First-principles data

| Formula | Space group | System | Theory | Remark | Result |
|---|---|---|---|---|---|
| gas-phase conversion of PtCl2(CO)2 to Pt(SiCl3)Cl(CO)2 via silylation by SiHCl3 with release of HCl | - | - | ωB97M-V//ωB97X-D3(BJ) | not checked against measurements; a lower saddle may exist | ΔHTS (298 K, singlet, step 1 of 2, vs. separated reactants) 121.6 kJ mol⁻¹ |
| orthorhombic (Pca2_1) HfO2(111) ferroelectric capacitor with Ru(0001) electrodes at zero bias | - | 6 cation planes thick, hcp Ru strained to fit the film, abrupt single-domain model, polarization counted from cubic fluorite, polarized from bottom to top, with one O vacancy just under cation plane 2 from the bottom (by its place in the cubic fluorite), on a site that is threefold in the bulk, one per 45 Å², neutral cell, planes counted from the interface that the polarization points away from | r²SCAN+rVV10 | not checked against measurements; the defect may be spread over several sites | out-of-plane component of the cation–anion relative polar displacement for cation layer 1 -0.17 Å; out-of-plane component of the cation–anion relative polar displacement for cation layer 2 0.14 Å; out-of-plane component of the cation–anion relative polar displacement for cation layer 3 0.16 Å; out-of-plane component of the cation–anion relative polar displacement for cation layer 4 0.18 Å; out-of-plane component of the cation–anion relative polar displacement for cation layer 5 0.18 Å; out-of-plane component of the cation–anion relative polar displacement for cation layer 6 0.23 Å |
| α-cristobalite SiO2(101) with 4.9 single silanols per nm² | - | band of the Si-O stretch of OH bonded to Hf and Si (mixed with the torsion of OH bonded to Si; 2 modes per cell) at the reacting site before the step Hf-O-H* + HfCl4 → Hf-O-HfCl3* + HCl (earlier: HfCl4 binds at O-H and loses Cl as HCl, then H2O replaces the grafted group's Cl with OH, releasing HCl (three times)), 1.6 nm² cell | rev-vdW-DF2 | not checked against measurements | infrared intensity I⊥ (per cell, field perpendicular to the surface plane) 18 km/mol |
| short-circuited Rh(111)/Hf0.5Zr0.5O2(111)/Rh(111) capacitor with the film in the ferroelectric Pca2_1 phase | - | 6 cation planes thick, ordered alloy, fcc Rh strained to fit the film, abrupt single-domain model, polarization counted from cubic fluorite, with 1/2 O added and 1/2 H added for each outermost cation at its top interface, polarized toward the top interface | r²SCAN+rVV10 | not checked against measurements | polarization along the film normal for the mid-film structure at zero electric field, with respect to cubic fluorite 36.8 μC cm⁻²; electric displacement at the centre of the film 38.1 μC cm⁻²; out-of-plane strain at the film center relative to bulk with the same in-plane lattice parameters -0.1 %; mean out-of-plane polar cation–anion displacement δz in the bulk crystal 0.17 Å |
| cubic diamond (C) | - | substitutional vanadium dopant, charge 0, spin 1/2, about D2d symmetry, nucleus: C with 4 C at 1.50 to 1.56 Å, 2.58 Å from the atom with the most spin, mean of 8 alike | hybrid DFT (HSE06) | - | ¹³C isotropic hyperfine parameter a_iso 22.4 MHz; axial component b of the carbon-13 hyperfine tensor (A∥ = a + 2b) 1.84 MHz; ∫(ρ↑ − ρ↓) dV over the atom's Voronoi cell 0.012 electrons; net s-electron spin within the atom's projector augmented-wave sphere 0.003 electrons; p contribution to the site's PAW-sphere spin magnetisation 0.007 electrons |
| orthorhombic Sb2Se3 | - | W interstitial | hybrid DFT (HSE06) | - | distance between W and its nearest neighbor Se in the +6 charge state 2.29 Å; distance between W and its nearest neighbor Se in the +5 charge state 2.29 Å; distance between W and its nearest neighbor Se in the +3 charge state 2.54 Å; distance between W and its nearest neighbor Se in the -1 charge state 2.44 Å; distance between W and its nearest neighbor Se in the -2 charge state 2.53 Å; distance between W and its nearest neighbor Se in the -4 charge state 2.58 Å |
| Ge dangling bond back-bonded to three Ge atoms near the nitrided GeO2/Ge(001) interface | - | 0.9 Å into the Ge from interface 1, total charge 0, reaction: Ge• + H2 → Ge-H + H | LC-ωPBE | one path at one site in one model; not checked against measurements | ΔE(∞), reactants and products each at infinite separation 1.23 eV |
| reaction Ni(CO)4* → Ni(CO)3* + CO* on Si-terminated NiSi2(111) precovered with 5.2 CO per nm² | - | slab area 1.15 × 10⁻¹⁴ cm² per cell | r²SCAN+rVV10//rev-vdW-DF2 | the same calculation in rev-vdW-DF2 missed its lab check on clean surfaces' barriers; the surface itself rearranges; any barrier to entering the layer is left out | ETS relative to the gas-phase reactant -0.05 eV |
| orthorhombic (Pca2_1) ZrO2(001) ferroelectric capacitor with Mo(110) electrodes at zero bias | - | 8 cation planes thick, bcc Mo strained to fit the film, abrupt single-domain model, polarization counted from cubic fluorite, with 1/2 O added for each outermost cation at its top interface, polarized toward the top interface | LDA on r²SCAN+rVV10 geometries | not checked against measurements | ΔΦBn (top interface, vs. stoichiometric interface) 0.00 eV |
| [Pt(NH3)(OH)4(H2O)](aq) + NH3(aq) = [Pt(NH3)2(OH)4](aq) + H2O | - | - | LC-ωPBE-D3(BJ)/SMD//B3LYP-D4 with no outer waters | not checked against measurements, and ωB97M-V/SMD's mean absolute error on binding constants is 9.3 log units | decimal logarithm of the equilibrium constant K at 25 °C 13.9 |
| Mo2C | Pbcn | interstitial B, most stable site, B next to 6 Mo and 2 C, B taken from α-rhombohedral B | DFT (r2SCAN) | not checked against measurements | E_sol (no ZPE) 0.69 eV |
| oxidation of the Si-Si bond in the silicon cluster model Si(SiH3)2F-SiH3 by aqueous H2O2/HF | - | 1 mol dm⁻³ preassociated etchant, 3 further water molecules treated explicitly, oxidation in more than one elementary step | r²SCAN-D4/SMD//B3LYP-D4 | this method missed its lab check; the change with temperature is unreliable | log10(k_Eyring/s⁻¹) per bond at 80 °C with 1 mol/L pre-associated etchant 3.3 |
| diamond cubic Si | Fd-3m | C on Si's site next to In on Si's site, charge 0, spin 1/2, about Cs symmetry, nucleus: Si with 4 Si at 2.36 Å, 3.78 Å from the atom with the most spin, mean of 2 alike, the higher in isotropic coupling's size of 2 such | PBEsol on HSE06 geometries | the cell is far too small for this state; the isotropic part lacks core polarization | Fermi-contact hyperfine coupling a for silicon-29 -3.63 MHz; anisotropic ²⁹Si hyperfine constant b (A∥ = a + 2b) -2.58 MHz |
| gaseous InCl2(hmds) | - | name: (bis(trimethylsilyl)amido)dichloroindium | ωB97M-V//ωB97X-D3(BJ) | - | cation relaxation energy (E_relaxed − E_neutral geometry) -0.59 eV; change in anion energy upon geometry optimization from the neutral structure -1.75 eV |
| Se vacancy (V_Se) close to the interface between amorphous Al2O3 and the underlying monolayer WSe2 | - | 1.6 Å into monolayer WSe2 from interface 1, site bonded to 3 W | HSE06+D3(BJ) | one site in one model; shallow levels aren't counted; includes a wider rearrangement of the stack | most stable charge state for EF at the valence band maximum of monolayer WSe2 0.00 e; lowest-energy charge state when the Fermi level is at the conduction band edge of the WSe2 monolayer -1 e |
| AlI3* → AlI2* + I* step on NiAl(110) with Al/Ni termination and a dmap precoverage of 2.4 nm⁻² | - | 1.64 nm² cell, dmap: 1-dimethylamino-2-propoxide | RPBE//rev-vdW-DF2 | the layer has a lower arrangement that the search missed; the saddle has no imaginary mode on a rigid slab; any barrier to entering the layer is left out | ETS relative to the gas-phase reactant 0.50 eV |
| zinc blende InP | F-43m, no. 216 | Au-for-In substitution, lowest-energy configuration for each charge state | DD-r²SCAN | the spin is unsure | algebraically smallest eigenvalue of Pij, the elastic dipole tensor, in the 0 charge state (positive if the crystal expands) -5.9 eV; P2 (q = 0), elastic dipole tensor eigenvalue with P1 ≤ P2 ≤ P3 (positive for expansion) -5.3 eV; highest principal component of the elastic dipole tensor, P_max (charge state 0, positive for expansion of the host) 0.5 eV |
| non-centrosymmetric orthorhombic Pca21 HfO2 with S on 3.12% of the anion positions | - | unstrained Hf32O62S2 supercell | hybrid DFT (HSE06) | not checked against measurements | unit-cell parameter a 5.274 Å; cell length b 5.073 Å; unit-cell parameter c 5.077 Å |
| Mo | Im-3m, no. 229 | cleavage fracture on a (100) plane decorated with Cr_Mo substitutional defects, chromium sheet concentration 2.52/nm², equivalent to 1 in every 4 primitive planar cells, neutral supercell, to be split at an interlayer distance of 1.58 Å, Cr in the still intact crystal | DFT (r2SCAN) | r2SCAN probably overstates the clean faces' magnetism | Cr Bader charge 0.25 e; minimum Cr-Mo distance 2.714 Å; local magnetic moment on Cr 1.31 μ_B; dilation normal to the plane of the sheet -0.04 Å |
| pristine aluminum (111) substrate | - | surface Al atom (bonded to 8 Al, and to C of the adsorbate; 0.1 Å below the adsorbate-free surface's top heavy atom; one of 3 alike) beside reacted hexafluorobutadiene (split into 2 × F (on Al) and C4F4 (on Al)), at a coverage of 0.91/nm² | PBEsol ΔSCF on r²SCAN+rVV10 geometries | its lab check passed, but had no case like this; other products may be lower | EB(Al 2p3/2) (EF = 0, calibrated to one experimental line) 72.63 eV; ΔEB(Al 2p3/2) relative to the substrate line -0.01 eV |
| dissociation of adsorbed ScI3 into adsorbed ScI2 and I on CH3CH(CH2)CH3-precovered Al/Sc-terminated Al3Sc(111) (3.4 CH3CH(CH2)CH3/nm²) | - | slab area 1.16 × 10⁻¹⁴ cm² per cell | optB88-vdW//rev-vdW-DF2 | the same calculation in rev-vdW-DF2 missed its lab check on clean surfaces' barriers; the layer rearranges into a higher form than its reference, and a lower one may exist; the barrier may be too high, as the path starts above the reactants' lowest state; the saddle has no imaginary mode on a rigid slab | activation energy from the adsorbed reactant 0.43 eV |
| alpha-Al2O3 | R-3c | C on O's site, net spin 0 μB at charge +2 and 1 μB at charge +1 | HISS | it has rearranged away from the named sites; a lower electronic state was found; one charge is never the lowest (negative U); such values missed their lab check | vertical emission energy for radiative electron capture at charge state +2 1.16 eV; vertical electron photoionization energy of the defect in charge state +1 8.44 eV; vertical emission energy for radiative hole capture at charge state +1 1.01 eV; E_abs for hole photoemission to the valence band from q = +2 (vertical) 8.29 eV |
| amorphous In-Zn mixed oxide with a molar In-to-Zn ratio of 1:5 | - | Zn atom (with a share of the trapped electrons; neighbours O at 1.97, 2.03 and 2.10 Å; nearest metal Zn at 2.56 Å; 1.56 Å from the defect) at an O vacancy (charge 0; the missing O was bonded to 4 Zn; nearest metals Zn at 1.6 Å, Zn at 1.7 Å, Zn at 1.8 Å, Zn at 2.5 Å and In at 3.0 Å) | r²SCAN ΔSCF | not checked against measurements; a learned potential made the glass; it may ionize in a larger cell | ΔEB(Zn 2p) with respect to the pristine-film Zn average 0.06 eV |
| bare C54-TiSi2(001) | - | Hf atom (in C6H18HfN3; bonded to 3 N, and to 2 Si of the surface) of reacted HfCp(NMe2)3 (split into C6H18HfN3 (on Si and Ti) and C5H5 (on Ti)), coverage 0.64 per nm² | r²SCAN+rVV10 | the thin slab distorts; the surface is metastable, as it has a lower form; other products may be lower | smallest bond length d(Hf–N) 2.06 Å; length of the longest hafnium–nitrogen bond 2.24 Å; length of the shortest bond from hafnium to surface silicon 2.61 Å; maximum bond length r_max(Hf–Si_surf) 2.77 Å; vertical position with respect to the top non-H surface atom prior to adsorption 2.3 Å |
| OH-terminated m-ZrO2(-111) (4.5 bridging OH nm⁻²) | - | surface O atom (bonded to Zr, and to Zr of the adsorbate; accepting an H bond from O; 0.3 Å above the adsorbate-free surface's top heavy atom) beside the adsorbed product of the step O-Zr(C5H5)(NMe2)2* → O-Zr(C5H5)(NMeCH2)* + HNMe2 (earlier: ZrCp(NMe2)3 binds at O-H and loses NMe2 as HNMe2), at a coverage of 0.75/nm² | PBEsol ΔSCF on r²SCAN+rVV10 geometries | its lab check passed, but had no case like this; the product may have lower forms | O 1s BE (vs. E_vac of the adsorbate-free surface, one-point calibration to experiment) 534.18 eV; ΔEB(O 1s) relative to the substrate line -0.65 eV |
| F-terminated m-HfO2(-111) (18.3 F nm⁻²) | - | C atom (bonded to 3 H and C) of intact adsorbed AlMe2(OiPr), at a coverage of 0.76/nm² | r²SCAN ΔSCF on r²SCAN+rVV10 geometries | its lab check passed, but had no case like this; the surface is metastable, as it has a lower form; a bond of the surface opens | C 1s BE (vs. E_vac of the adsorbate-free surface, one-point calibration to experiment) 291.93 eV |
| C on O's site with added H near the interface of amorphous HfO2 on amorphous In2O3 | - | 2.3 Å into the amorphous In2O3 from interface 1 | TASK | one site in one model; one charge is only metastable; a nearby site is lower; a lower state of another sort isn't counted; includes a wider rearrangement of the stack; an unsure charge correction; the same calculation in HSE06 missed its lab check | thermodynamic transition level ε(+5/+4) relative to the valence band maximum of amorphous In2O3 3.70 eV |
| isolated aluminum adatom on the (111) surface of gold subjected to 1.5% tensile biaxial strain | - | - | DFT (PBEsol) | the same calculation in r2SCAN+rVV10 missed its lab check on metal adatoms; the adatom is metastable, as it's lower once it enters or rearranges the surface | energy of adsorption from the free atom (negative for stable adsorption) -3.838 eV |
| zinc-blende SiGe | F-43m | B on Si's site next to a vacancy of Si, an ordered alloy, net spin 1 μB at charge -2 and 0 μB at charge -3 | DFT (r2SCAN) | the spin is unsure; the same atoms are lower as another defect; the pair isn't bound at some charges; one charge would lose its carrier to a band | generalised configuration coordinate offset ΔQ between the -2 and -3 charge states 3.00 amu^½ Å; largest shift in atomic position between the relaxed -2 and -3 charge states 0.19 Å |
| N vacancy near the Si3N4/Al0.25Ga0.75N interface, polar faces of Al0.25Ga0.75N | - | a-Si3N4, 5.0 Å from interface 1 on metal-polar Al0.25Ga0.75N(0001), site with 3 Si neighbours | HISS | one site in one model; includes a wider rearrangement of the stack; the carrier is trapped on other atoms nearby; the same calculation in HSE06 missed its lab check | disproportionation energy U_eff for 2 D^q → D^(q+1) + D^(q−1), q = +1 1.84 eV |
| gas-phase reaction Hf(CH3O)(MeCp)2(CH3) + cyclo[OSiH2OSiH2OSiH2] → Hf(OSiH2OSiH2OSiH2(cyclo[C(CH3)CHCHCHCH]))(CH3O)(MeCp)(CH3) | - | second reactant: a molecular model of a siloxane ring of three Si; surface modeled: silica | transition-state theory with Eckart tunneling on PW6B95-D3(BJ)//ωB97X-D3(BJ) | not checked against measurements; a far lower saddle may exist | decadic logarithm of the reaction rate constant in cm³ per molecule per second at 100 °C in the high-pressure limit -38.5; decadic logarithm of the reaction rate constant in cm³ per molecule per second at 200 °C in the high-pressure limit -33.8; decadic logarithm of the reaction rate constant in cm³ per molecule per second at 300 °C in the high-pressure limit -30.7; decadic logarithm of the reaction rate constant in cm³ per molecule per second at 400 °C in the high-pressure limit -28.4 |
| initially clean VN(100) with 1.5 nm⁻² of N replaced, each by 3 Cl | - | periodic surface cell, 0.67 nm² in area | r²SCAN+rVV10 | from a provisional projection; its electronic state is in doubt | average ICOHP of the Cl-V bonds for added Cl coordinated to 1 V -4.27 eV; ICOBI-derived mean bond order of Cl–V bonds formed by added Cl having 1 V in the first coordination shell 0.84 |